{"compound": "monoclinic HfO2", "space_group": "P21/c", "system": "Te on O's site, on the O site with 3 Hf neighbours at a mean 2.08 Å, net spin 1 μB at charge +3 and 0 μB at charge +2, in a metastable form at charge +3", "method": "HSE", "remark": "it has rearranged away from the named sites; one charge is never the lowest (negative U); the host also self-traps holes; such values missed their lab check", "luminescence band width at 0 K for capture of a hole by the defect with charge +2 [eV]": 0.48}